First-principles data

| formula | symmetry | system | method | remark | result |
|---|---|---|---|---|---|
| YBiO2I2 | - | Se-for-I substitution (Se_I) (next to 1 Bi, 4 I, 4 O and 4 Y) in a sheet, 1 of 8 replaced | DFT (r2SCAN) | doubtful | electron affinity 6.27 eV |
| epsilon-Ti2N | - | In-for-Ti substitution (In_Ti), 1 of 16 replaced | vdW-DF3-opt1 | - | DOS near E_F (about ±0.4 eV) 0.562 states/eV per atom |
| MnGa4Al | I4/mcm | - | PBEsol+DMFT | - | max. long-lived d moment (PM state) 1.256 μB; instantaneous d-shell moment (maximum over sites) 2.237 μB |
| KCuSiC | P4mm | - | DFT (PBEsol) | - | calculated energy band gap 0.21 eV |
| Fe5Ir(101) surface | P4/mmm | 8.0 Å thin film | optB88-vdW | - | DOS near E_F (about ±0.2 eV) 1.061 states/eV per atom; spin polarisation of the electronic states near the Fermi level -16.42 %; largest single-site spin moment (m_max) 3.117 μB |
| MoCr8 | - | (101)-oriented film, thickness ≈ 8 Å, indexed as {310} in the underlying cubic cell, V substituted for the outermost Cr | hybrid DFT (HSE06) | - | E_vac − E_F 3.88 eV |
| wurtsalt ZnZrN2 | - | Si-for-N substitution (Si_N) (6-fold site), 1 of 18 replaced | DFT (PBEsol) | - | substitutional energy 3.98 eV |
| YbAl2 | Fd-3m | neutral vacancy on the Al sublattice (V_Al), 24-atom supercell | DFT (r2SCAN) | - | displacement d_max of the most displaced host atom 0.052 Å |
| H2InCl5 | P1 | - | rev-vdW-DF2 | - | hole eff. mass (directional harmonic avg.) 1.750 m_0 |
| Ti5GeSi2 | Fmmm | Sn-for-Si substitution (Sn_Si), 1 of 8 replaced | DFT (r2SCAN) | - | lattice parameter a 9.366 Å; unit cell dimension b 9.385 Å; length of lattice vector c 11.52 Å; average distance from the dopant site to its 9 nearest neighbors 2.704 Å; ΔV/V (per-atom volumes) 2.060 % |
| MgPt7Ge2Bi2 | Fmmm | Ga-for-Ge substitution (Ga_Ge), 1 of 4 replaced | optB88-vdW | - | DOS near E_F (about ±0.4 eV) 0.554 states/eV per atom |
| ScCo2Mg | Cmcm | - | DFT (PBEsol) | - | bulk modulus 117 GPa |